Computed values

| Compound | Space group | Case | Theory | Remark | Result | experiment |
|---|---|---|---|---|---|---|
| 3R-Nb2CS2 | - | 2D form, thickness 1 layer | optB88-vdW | - | work function φ 5.74 eV | - |
| TiNbS4 | Cmmm | (100) surface, 12.5 Å film | PBEsol | - | total density of states (TDOS) at E_F 0.548 states/eV per atom | - |
| zinc-blende AlAs | F-43m | (110) surface, 10.1 Å film | vdW-DF-C09 | doubtful: it includes the strain energy of another functional's geometry | surface energy per unit area 0.99 J/m² | - |
| wurtzite CdSe(10-10) slab | - | 11.1 Å thick layer | HSEsol | - | CBM depth below vacuum 4.18 eV | CdSe (wurtzite, P63mc): electron affinity = 4.95 eV (300 K) |
| Pb2Sn2SSe2Te | #47 | - | LDA | doubtful | shear modulus (VRH average) 30.93 GPa; E_Hill 78.74 GPa; Voigt-Reuss-Hill Poisson ratio ν_VRH 0.273; v_L (polycrystal) 3.640 km/s; polycrystalline transverse sound velocity 2.035 km/s; θ_D^el 225.0 K | - |
| CoPI | Pca21 | sheet, 2 layers | rev-vdW-DF2 | doubtful: the cells may differ in a second way, such as a distortion that only some of them made, so their differences needn't come from the stated change | cleavage energy E_cl -0.36 J/m² | - |
| ordered InSe0.5S0.5 | #186 | 2D form, 3 layers thick | r2SCAN+D3(BJ) | doubtful | ionization potential (IP) 5.82 eV | - |
| Ni3IrSi4 | Pm | neutral Si-on-Ni antisite (site 1 of 3), 32-atom cell | PBEsol | - | electronic density of states near the Fermi level (within about 0.4 eV) 0.306 states/eV per atom | - |
| MgNa2SeS | #24 | - | PBEsol | - | polycrystalline transverse sound velocity 2.215 km/s; θ_D^el 248.7 K | - |
| CsRbSr2Cl6 | Amm2 | - | PBE | - | conduction-band effective mass 0.43 m₀ | - |
| CoPtO2(11-20) slab | #166 | 8.4 Å thick layer | PBEsol | - | work function φ 4.73 eV | - |
| Si2N2O | - | (110)-cut slab, t ≈ 9 Å, outermost N atoms replaced with Sb | PBEsol | - | ionization potential (IP) 4.98 eV | - |
| YCl | - | 2D form | r2SCAN | - | work function φ 4.60 eV | - |
| Si5C3 | Pm | neutral C vacancy (site 2 of 3), 32-atom cell, Si-rich | PBEsol | - | energy of formation 0.24 eV | - |
| CuPt-type In0.5Al0.5P(11-20) slab | - | 8.0 Å thick layer | PBEsol | - | surface energy per unit area 0.77 J/m² | - |
| anatase HfO2(110) slab | #141 | 5.7 Å thick layer | HSE06@PBE | - | CBM depth below vacuum 2.58 eV | HfO2 (phase not stated): electron affinity = 2.7 eV |
| ordered GaSe0.625S0.375 | #156 | zinc-for-gallium substitution (Zn(Ga)) (site 7 of 8), site fraction 1/24 | PBE+D3(BJ) | - | substitutional energy 0.81 eV | - |
| MnP-type NiGe(010) slab | - | 3.4 Å thick layer | LDA | - | mean NN distance 2.328 Å; height difference between the highest and lowest nuclei in the film 2.592 Å; separation of the closest pair of atoms 2.328 Å | - |
| SnNbSeS3 | #6 | - | LDA | doubtful: it includes the strain energy of another functional's geometry | mixing enthalpy with respect to P2/m NbSnS4 and P2/m NbSnSe4 -0.482 meV per atom | - |
| Zr2Ti3N5 | C2/m | neutral Zr-on-Ti antisite (site 1 of 2), 30-atom cell, from the pure elements | PBE | doubtful: it includes the strain energy of another functional's geometry | energy of formation 0.25 eV | - |
| AlCuNi(11-20) slab | #156 | 5.3 Å thick layer | PBE | - | electronic density of states near the Fermi level (within about 0.2 eV) 0.577 states/eV per atom | - |
| MnPS3 | #12 | 2D form, 2 layers thick | LDA | not the ground state | magnetic moment per atom 0.99 μB per atom | - |
| WTaSi4(100) slab | #12 | 8.0 Å thick layer | PBEsol | - | calculated band gap E_g 0.00 eV | - |
| In2O3(010) slab | #60 | 5.6 Å thick layer | PBEsol | - | CBM depth below vacuum 5.64 eV | In2O3 (Ia-3): electron affinity = 4.5 eV |